Calculated properties

- hexagonal Ge<sub>3</sub>Si (No. 187): GFN1-xTB (tight binding) volume 23.7 Å³ per atom
- tetragonal AgAuSn intermetallic (No. 139): r2SCAN volume 20.3 Å³ per atom